Simulation summary

With PW91, we obtain for C₂Ge₄Si₅Zr in No. 6 a calculated band gap E_g of 0.00 eV. Calculations on B₂InO₆Sc in No. 148 (uniaxial [11̄00] strain of -1.2%) with PBE yield a calculated band gap E_g of 4.16 eV. Calculations on AgAu₂Co in No. 12 (uniaxial [100] strain of +1.6%) with PBEsol yield a calculated band gap E_g of 0.00 eV. When unstrained HfS2 (P-3m1) is measured, the band gap is 1.9 eV. With HSE06, we obtain for 1T-HfS2 in P-3m1 (+3% biaxial strain in the (0001) plane) a calculated band gap E_g of 1.94 eV. With HSE06, we obtain for CdO₂Zn in No. 8 (starting from monoclinic Cm structure 2) a calculated band gap E_g of 1.54 eV. With RPBE, we obtain for GeO₈Si₃ in No. 5 a calculated band gap E_g of 5.22 eV. With LDA, we obtain for Sn4C3Ge in R3m (+0.8% biaxial strain in the (0001) plane) a calculated band gap E_g of 0.00 eV. When unstrained MnNi (L1_0, P4/mmm) is measured, the band gap is 0 eV (a metal, no gap). Calculations on B2 MnNi in No. 221 (+2% (001) biaxial strain) with PBE yield a calculated band gap E_g of 0.00 eV.